Simulation summary

(-111) facet of monoclinic HfO2 hydroxylated to 2.3 terminal and 2.3 bridging OH sites per nm², band of the Hf-Cl stretch of Cl bonded to Hf (one mode per cell) at the reacting site before the step (O)2HfCl2* + H2O → (O)2HfCl(OH)* + HCl (earlier: HfCl4 binds at O-H and loses Cl as HCl, then the grafted group loses Cl as HCl to another O-H), 1.3 nm² supercell by r2SCAN+rVV10 (remark: such values missed their lab check in r2SCAN+rVV10) -> harmonic normal-mode frequency 373 cm-1, vibrational wavenumber in the harmonic approximation with hydrogen exchanged for deuterium 374 cm-1
β-Si3N4(0001) with surface densities of 6.0 nm⁻² for NH2 and 6.0 nm⁻² for NH, band of the bend of NH bonded to Hf and Si (one mode per cell) at the reacting site after the step N-H* + Hf(MeCp)2Me(OMe) → N-Hf(MeCp)2(OMe)* + CH4, 1.5 nm² supercell by r2SCAN+rVV10 (remark: such values missed their lab check in r2SCAN+rVV10; the product may have lower forms) -> harmonic normal-mode frequency 1096 cm-1
alpha-quartz SiO2 (space group P3221), C on O's site next to Ge on Si's site, charge -2, C1 symmetry, local vibrational mode: the only one, in a phonon gap by r2SCAN (remark: its lab check passed, but had no case like this) -> mode frequency (harmonic) 981 cm-1
clean GaN(0001)-2×2 with Ga adatoms, gain peak (mostly the antisymmetric stretch of H bonded to two Ga) in the infrared difference spectrum (after less before, reacting groups only, field normal to the surface, 20 cm-1 line width) of the step H2O(g) → OH* + H* (at an adatom and the nearest rest atom (bare Ga and bare Ga)), 1.0 nm² supercell by r2SCAN+rVV10 (remark: the product may have lower forms) -> harmonic normal-mode frequency 1372 cm-1
4H-carborundum, C-Si pair (C_Si–Si_C), 4H polytype, charge 0, Cs symmetry, local vibrational mode: the 3rd highest of 4, in a phonon gap by RPBE at r2SCAN's lattice (remark: its lab check passed, but had no case like this) -> mode frequency (harmonic) 719 cm-1
alpha-Al2O3 (space group R-3c), C on Al's site next to C on O's site, charge -1, C1 symmetry, local vibrational mode: the 2nd highest of 3 by PBEsol at r2SCAN's lattice (remark: its lab check passed, but had no case like this) -> mode frequency (harmonic) 945 cm-1
2×1-reconstructed (100) face of silicon with one hydrogen atom chemisorbed on every dimer atom, band of the symmetric Mo-Cl stretch of Cl bonded to Mo (mixed with the motion of the slab's own bonds; one mode per cell) at the reacting site after the step Si-H* + MoCl5 → Si-MoCl4* + HCl, 1.2 nm² supercell by rev-vdW-DF2 (remark: the product may have lower forms; less sure, as it couples to atoms that were held) -> harmonic normal-mode frequency 366 cm-1
wurtzite zinc monoxide, Na-H pair (Na_Zn–H_i), charge 0, Cs symmetry, local vibrational mode: the 2nd highest of 4, a bend or wag of H across its bond to O by HSE06 at r2SCAN's lattice -> mode frequency (harmonic) 898 cm-1
(110)-oriented germanium with hydrogen surface termination outside the reaction site, band of the antisymmetric Ge-H stretch of GeH3 bonded to Ge (2 modes per cell) at the reacting site before the step GeH3* → GeH* + H2(g) (at two bonded surface atoms (Ge-GeH3 and Ge-H)), 1.4 nm² supercell by r2SCAN+rVV10 -> mean harmonic wavenumber weighted by IR intensity 2148 cm-1, anharmonic wavenumber ν̃_anh (Morse approximation) 2070 cm-1, vibrational wavenumber in the harmonic approximation with hydrogen exchanged for deuterium 1531 cm-1
hydroxylated monoclinic ZrO2(-111), with 4.5 bridging OH per nm², band of the O-H stretch of weakly hydrogen-bonded OH bonded to two Zr (one mode per cell) at the reacting site after the step O-H* + HfCl4 → O-HfCl3* + HCl, 1.3 nm² cell by r2SCAN+rVV10 (remark: such values missed their lab check in r2SCAN+rVV10; the product may have lower forms) -> harmonic normal-mode frequency 3669 cm-1, vibrational wavenumber in the harmonic approximation with hydrogen exchanged for deuterium 2671 cm-1
adsorbate-free Ru(0001), gain peak (mostly the wag of CH2 bonded to C and S) in the infrared difference spectrum (after less before, reacting groups only, field normal to the surface, 20 cm-1 line width) of the step EtSH → SEt* + H* (EtSH dissociates at a bond to H), 1.0 nm² supercell by r2SCAN+rVV10 (remark: such values missed their lab check in r2SCAN+rVV10; the product may have lower forms) -> harmonic normal-mode frequency 1238 cm-1
zinc blende indium monophosphide (space group F-43m, no. 216), Cd-O pair (Cd_In–O_P), charge 0, C3v symmetry, local vibrational mode: the highest of 2, 2-fold degenerate by PBEsol at r2SCAN's lattice (remark: the structure may be metastable in r2SCAN) -> ω_harm (64-site cell, 1 k-point) 384 cm-1
gaseous RhOBr2⁺, triplet, cation of: dibromooxorhodium by ωB97X-D3(BJ) -> ω_harm (mode 1 of 6, numbered by increasing wavenumber) 69 cm-1, ω_harm (mode 2 of 6, numbered by increasing wavenumber) 74 cm-1, ω_harm (mode 3 of 6, numbered by increasing wavenumber) 204 cm-1, ω_harm (mode 4 of 6, numbered by increasing wavenumber) 298 cm-1, ω_harm (mode 5 of 6, numbered by increasing wavenumber) 382 cm-1, ω_harm (mode 6 of 6, numbered by increasing wavenumber) 1035 cm-1